Crystal	Case	Functional	Separation from the middle plane of the host sheet [Å]	Atoms-in-molecules (Bader) charge of the carbon atom [e]	Local magnetic moment of C (PAW sphere) [Bohr magnetons]	Shortest distance between the guest C and the Mo atoms of the sheet [Å]	Greatest distance by which a membrane atom is displaced [Å]	Substrate deformation energy [eV]
one C atom on free-standing monolayer 1H-MoS2 with two S vacancies, one in each face and as close as they can be	at the transition state for passing through	r²SCAN+rVV10	0.00	-1.24	0.00	1.93	0.29	1.26